Computed values

[r2SCAN] NaMgZnAlTe4 (Pc): energy of formation = -0.79 eV/atom
[r2SCAN+U] RbFeO3 (Pnma): shear modulus = 15 GPa, Young's modulus = 37 GPa
[r2SCAN] Th2Ir2Pt4Ga (C2/m): density = 16.84 g/cm³, energy above competing phases = 21 meV/atom, cohesive energy = 6.72 eV/atom, states at Fermi level = 0.48 per eV per atom
[r2SCAN+rVV10] ThTe4 (P4/mcc): bulk modulus = 24 GPa
[PBEsol] CsPt4 (P6_3/mmc): net moment = 0.00 μB/atom
[r2SCAN+rVV10] Na2Li4Ti3Cl18 (R-3): net moment = 0.00 μB/atom
[r2SCAN+U] Nb7V8O28(PO4) (P1): bulk modulus = 194 GPa
[r2SCAN+rVV10] InVO2F4 (P-1): volume = 12.6 Å³/atom
[r2SCAN] MgAs2 (I4_122): shear modulus = 20 GPa, Young's modulus = 53 GPa
[r2SCANh] NaSr4SiS4 (C2): calculated least direct gap = 1.97 eV, calculated band gap with spin-orbit coupling = 1.60 eV, density = 3.27 g/cm³, energy above competing phases = 34 meV/atom
[r2SCAN] IrAlGe(110) surface (F-43m): work function = 4.66 eV
[r2SCAN] Na2NiGa6Al20O41 (C2/m): largest atomic moment = 1.62 μB, lead of parallel spins over the best other order = -8 meV per magnetic atom